First-principles data

crystal & symmetry & system & theory & result \\
\hline
TlCsF3 & No. 225 & +1.6% biaxial strain in the (110) plane, other dimensions held & PBE & ⟨dNN⟩ 2.508 Å; distance from fluorine to the closest atom in its first coordination shell 2.210 Å; largest F–ligand distance in the first coordination shell 2.216 Å \\
ReTiSSe3 & No. 156 & on the lattice of NbReSSe3 & PBE+D3(BJ) & ⟨dNN⟩ 2.486 Å; average nearest-neighbor distance at the 6-coordinate Ti site 2.534 Å \\
In3AlSb4 & Pm & +2% uniaxial strain along [100], other dimensions held & PBE & ⟨dNN⟩ 2.812 Å; distance from aluminum to the closest atom in its first coordination shell 2.735 Å; largest Al–ligand distance in the first coordination shell 2.776 Å \\
WO3 & Pm-3m & +1% biaxial strain in the (001) plane, other dimensions held & PBEsol & ⟨dNN⟩ 1.910 Å; distance from tungsten to the closest atom in its first coordination shell 1.901 Å; largest W–ligand distance in the first coordination shell 1.920 Å \\
CuAl2 & No. 139 & +2% uniaxial strain along [100], other dimensions held & PBEsol & ⟨dNN⟩ 2.617 Å; distance from aluminum to the closest atom in its first coordination shell 2.617 Å; largest Al–ligand distance in the first coordination shell 2.936 Å \\
Ru6NbAl & No. 123 & +3.6% biaxial strain in the (001) plane, other dimensions held & r2SCAN & ⟨dNN⟩ 2.739 Å; distance from niobium to the closest atom in its first coordination shell 2.795 Å; largest Nb–ligand distance in the first coordination shell 2.828 Å \\
24R-SiC & No. 160 & +3.6% biaxial strain in the (0001) plane, other dimensions held & LDA & ⟨dNN⟩ 1.897 Å; distance from carbon to the closest atom in its first coordination shell 1.895 Å; largest C–ligand distance in the first coordination shell 1.935 Å \\
BiTiSr2O6 & No. 123 & on the lattice of Sr2TiNbO6 & LDA & ⟨dNN⟩ 2.068 Å; average nearest-neighbor distance at the 6-coordinate Bi site 2.035 Å \\
Ta2BiYO4S4 & - & nanosheet & PBEsol & ⟨dNN⟩ 2.198 Å; vertical height h between the lowest and highest atoms 2.568 Å; cell length a 6.802 Å; b lattice parameter 12.57 Å; average nearest-neighbor distance at the 3-coordinate Y site 2.338 Å \\
TiHfSe4 & - & nanosheet, +0.75% biaxial strain in its plane & PBE & ⟨dNN⟩ 2.610 Å; vertical height h between the lowest and highest atoms 3.145 Å; distance from selenium to the closest atom in its first coordination shell 2.598 Å; largest Se–ligand distance in the first coordination shell 2.673 Å \\
ZnO & - & nanosheet & PBEsol & ⟨dNN⟩ 2.045 Å; vertical height h between the lowest and highest atoms 2.279 Å; cell length a 2.891 Å; average nearest-neighbor distance at the 3-coordinate Zn site 2.045 Å \\
AlLa3 & No. 194 & on the lattice of Ce3Al & PBE & ⟨dNN⟩ 3.145 Å; average nearest-neighbor distance at the 12-coordinate La site 3.331 Å \\
Cd6S3Se2Te & No. 8 & +1% uniaxial strain along [100], other dimensions held & LDA & ⟨dNN⟩ 2.550 Å; distance from cadmium to the closest atom in its first coordination shell 2.496 Å; largest Cd–ligand distance in the first coordination shell 2.762 Å \\
ZnIn6SnN8 & P3m1 & on the lattice of ZnIn6GeN8 & PBE & ⟨dNN⟩ 2.082 Å; average nearest-neighbor distance at the 4-coordinate Sn site 2.078 Å \\
CdS & Cmcm & on the lattice of MnS & PBEsol & ⟨dNN⟩ 2.663 Å; average nearest-neighbor distance at the 4-coordinate Cd site 2.679 Å \\
GaBAs2 & No. 160 & on the lattice of GaBP2 & PBEsol & ⟨dNN⟩ 2.084 Å; average As-site bond length (first coordination sphere) 2.122 Å \\
TaAlSe4 & No. 187 & on the lattice of AlTaS4 & PBE+D3(BJ) & ⟨dNN⟩ 2.506 Å; average nearest-neighbor distance at the 3-coordinate Se site 2.506 Å \\
In4Se3S & No. 156 & +2.4% biaxial strain in the (0001) plane, other dimensions held & PBE+D3(BJ) & ⟨dNN⟩ 2.656 Å; distance from selenium to the closest atom in its first coordination shell 2.676 Å; largest Se–ligand distance in the first coordination shell 2.679 Å \\
YGa3In2N6 & No. 156 & +1.5% biaxial strain in the (0001) plane, other dimensions held & PBEsol & ⟨dNN⟩ 2.020 Å; distance from yttrium to the closest atom in its first coordination shell 2.161 Å; largest Y–ligand distance in the first coordination shell 2.305 Å \\
δ′-NbN & - & +2.4% biaxial strain in the (0001) plane, other dimensions held & PBEsol & ⟨dNN⟩ 2.225 Å; distance from nitrogen to the closest atom in its first coordination shell 2.225 Å; largest N–ligand distance in the first coordination shell 2.225 Å \\
In4Ba5S7Te4 & No. 44 & +2% biaxial strain in the (001) plane, other dimensions held & PBEsol & ⟨dNN⟩ 2.716 Å; distance from indium to the closest atom in its first coordination shell 2.440 Å; largest In–ligand distance in the first coordination shell 2.813 Å \\
perovskite KZnF3 & Pm-3m & +2% uniaxial strain along [001], other dimensions held & PBEsol & ⟨dNN⟩ 2.205 Å; distance from fluorine to the closest atom in its first coordination shell 2.029 Å; largest F–ligand distance in the first coordination shell 2.070 Å \\
Mg3F2Br4 & I4/mmm & +2.4% biaxial strain in the (001) plane, other dimensions held & PBEsol & ⟨dNN⟩ 2.262 Å; distance from fluorine to the closest atom in its first coordination shell 1.892 Å; largest F–ligand distance in the first coordination shell 1.892 Å \\
NiAuPd2Ge2 & No. 187 & on the lattice of Pd2CoNiGe2 & PBEsol & ⟨dNN⟩ 2.435 Å; average nearest-neighbor distance at the 3-coordinate Au site 2.349 Å \\
Sc4COCl4 & - & nanosheet, +0.75% biaxial strain in its plane & PBEsol & ⟨dNN⟩ 2.377 Å; vertical height h between the lowest and highest atoms 5.698 Å; distance from scandium to the closest atom in its first coordination shell 2.243 Å; largest Sc–ligand distance in the first coordination shell 2.572 Å \\
Ti2HfCN2 & P3m1 & +3% uniaxial strain along [0001], other dimensions held & PBE & ⟨dNN⟩ 2.194 Å; distance from titanium to the closest atom in its first coordination shell 2.164 Å; largest Ti–ligand distance in the first coordination shell 2.248 Å \\
Cd3Mg2Te5 & No. 44 & on the lattice of Mg2Zn3Te5 & PBEsol & ⟨dNN⟩ 2.677 Å; average nearest-neighbor distance at the 4-coordinate Cd site 2.704 Å \\
ReSTe & No. 216 & +3% shear strain between [001] and [110] & PBE & ⟨dNN⟩ 2.502 Å; distance from tellurium to the closest atom in its first coordination shell 2.802 Å; largest Te–ligand distance in the first coordination shell 2.846 Å \\
CaF2 & No. 225 & +6.75% shear strain between [001] and [110] & PBEsol & ⟨dNN⟩ 2.295 Å; distance from fluorine to the closest atom in its first coordination shell 2.295 Å; largest F–ligand distance in the first coordination shell 2.404 Å \\
WP2 & No. 12 & +2% biaxial strain in the (100) plane, other dimensions held & PBEsol & ⟨dNN⟩ 2.404 Å; distance from phosphorus to the closest atom in its first coordination shell 2.210 Å; largest P–ligand distance in the first coordination shell 2.788 Å \\
LaLiGa3 & I-4m2 & on the lattice of LaCuGa3 & LDA & ⟨dNN⟩ 2.605 Å; average nearest-neighbor distance at the 4-coordinate Li site 2.498 Å \\
Al3GaSb2As2 & No. 6 & +2% uniaxial strain along [010], other dimensions held & r2SCAN & ⟨dNN⟩ 2.534 Å; distance from arsenic to the closest atom in its first coordination shell 2.473 Å; largest As–ligand distance in the first coordination shell 2.535 Å \\